Calculated properties

## product complex of the gas-phase protolysis Ru(C2H5)Cp(CO)2 + CH3CH2OH → Ru(CH3CH2O)(C2H5)(CO)2 + CpH, calculated as a singlet
PW6B95-D3(BJ)//ωB97X-D3(BJ) results
remark: not checked against measurements
enthalpy at 298 K relative to the separated reactants: 107.9 kJ/mol

## aqueous cleavage of the Si-O bond of Si(OH)2-O in the ring Si(OH)2O(SiH2O) (a cluster model of strained SiO2) by two HF, microsolvated by 3 additional H2O, c(preassociated etchant) = 1 mol/L, associative path
DLPNO-CCSD(T)/CBS//B3LYP-D4 plus ωB97M-V/SMD solvation results
remark: this method missed its lab check; the change with temperature is unreliable
log10 of the Eyring rate per bond in s⁻¹ (80 °C, 1 mol/L of preassociated etchant): 5.1

## SiGe (F-43m) with Be replacing 3.12% of the Ge atoms (7.3×10²⁰ cm⁻³), atomically ordered alloy, neutral dopants on a regular lattice, r2SCAN cell of the dopant-free crystal, SOC off
HSE06 on r2SCAN geometries results
remark: this method missed its lab check
optical effective mass (undoped host with as many holes in rigid bands): 0.349 m_e
unscreened plasma energy (undoped host with as many holes in rigid bands): 2.41 eV

## titanium silicide (Ti5Si3) in P63/mcm, hexagonal, Ge_i diffusion
RPBE on r2SCAN geometries results
remark: not checked against measurements
migration barrier (along [001]): 2.41 eV
upper bound on the migration barrier (in all three dimensions): 4.86 eV
solution energy at the highest saddle (against bulk Ge): 2.33 eV
energy of the true interstitial above the lowest form, where it takes a host atom's site: 0.09 eV
migration barrier as a true interstitial, never resting on a host atom's site: 2.32 eV